Calculated properties

crystal & space group & system & functional & remark & result \\
\hline
monoclinic HfO2 & P21/c & Ir on Hf's site, charge -1 & r²SCAN & such values missed their lab check & oxygen 1s initial-state core-level shift (CLS) in binding energy with respect to the pristine crystal, for the one atom with the lower value among 2 inequivalent types 2.0 Å from the center of the defect 0.14 eV; O 1s BE shift vs. defect-free bulk in the initial-state approximation (single atom 2.0 Å from the defect centre, higher-valued of 2 environments at this distance) 0.32 eV; oxygen 1s initial-state core-level shift (CLS) in binding energy with respect to the pristine crystal, for the one atom with the lower value among 2 inequivalent types 2.1 Å from the center of the defect -0.12 eV; O 1s BE shift vs. defect-free bulk in the initial-state approximation (single atom 2.1 Å from the defect centre, higher-valued of 2 environments at this distance) 0.16 eV; oxygen 1s initial-state core-level shift (CLS) in binding energy with respect to the pristine crystal, for the one atom with the lower value among 2 inequivalent types 2.2 Å from the center of the defect -0.26 eV; O 1s BE shift vs. defect-free bulk in the initial-state approximation (single atom 2.2 Å from the defect centre, higher-valued of 2 environments at this distance) -0.14 eV \\
α-quartz SiO₂ & - & complex formed by a Si-site vacancy and H in an interstitial position, charge state -1 & r²SCAN & such values missed their lab check & O 1s binding energy shift relative to defect-free bulk in the initial-state approximation (single atom 3.8 Å from the defect centre) -0.78 eV; O 1s binding energy shift relative to defect-free bulk in the initial-state approximation (single atom 4.0 Å from the defect centre) -1.27 eV \\
corundum (Al₂O₃) & - & interstitial O, charge state 0 & r²SCAN & such values missed their lab check & O 1s binding energy shift relative to defect-free bulk in the initial-state approximation (single atom 0.0 Å from the defect centre) 1.66 eV; O 1s binding energy shift relative to defect-free bulk in the initial-state approximation (single atom 1.5 Å from the defect centre) 1.65 eV; O 1s binding energy shift relative to defect-free bulk in the initial-state approximation (single atom 2.2 Å from the defect centre) -0.04 eV; oxygen 1s initial-state core-level shift (CLS) in binding energy with respect to the pristine crystal, for the one atom with the lower value among 2 inequivalent types 2.4 Å from the center of the defect -0.08 eV; O 1s BE shift vs. defect-free bulk in the initial-state approximation (single atom 2.4 Å from the defect centre, higher-valued of 2 environments at this distance) 0.04 eV; O 1s binding energy shift relative to defect-free bulk in the initial-state approximation (single atom 2.5 Å from the defect centre) -0.15 eV \\
HfZrO4 & Pc & Ga on Hf's site next to a vacancy of O, polar orthorhombic phase, Hf and Zr in alternate (001) planes, charge +1, on the O site with 2 Hf at 2.04 to 2.14 Å and 1 Zr at 2.17 Å & r²SCAN & such values missed their lab check & O 1s binding energy shift relative to defect-free bulk in the initial-state approximation (single atom 1.7 Å from the defect centre) 0.42 eV; O 1s binding energy shift relative to defect-free bulk in the initial-state approximation (single atom 1.9 Å from the defect centre) 0.36 eV; O 1s binding energy shift relative to defect-free bulk in the initial-state approximation (single atom 2.0 Å from the defect centre) 0.25 eV; O 1s binding energy shift relative to defect-free bulk in the initial-state approximation (single atom 2.6 Å from the defect centre) -0.23 eV; oxygen 1s initial-state core-level shift (CLS) in binding energy with respect to the pristine crystal, for the one atom with the lower value among 2 inequivalent types 3.0 Å from the center of the defect 0.16 eV; O 1s BE shift vs. defect-free bulk in the initial-state approximation (single atom 3.0 Å from the defect centre, higher-valued of 2 environments at this distance) 0.24 eV \\
cubic In₂O₃ & - & complex formed by W incorporated on the In sublattice and interstitial O, defect charge +1, In site with CN = 6, host d(In–O) = 2.13–2.23 Å & r²SCAN & such values missed their lab check & O 1s binding energy shift relative to defect-free bulk in the initial-state approximation (single atom 4.0 Å from the defect centre) 0.51 eV \\